Calculated properties

According to r²SCAN, diffusion of Re along the coincidence interface between Rh(111) and Ti-terminated TiN(111) (16:13 surface unit cells, twist angle 13.9°, in-plane strain in TiN of -0.4% and -0.4%) (remark: this method missed its lab check; an idealized interface; metastable, as the host can rebuild around the defect; not relaxed in its magnetic state) has an E(Re_Rh + V_Rh pair) − E(most stable Re state there) of 1.38 eV.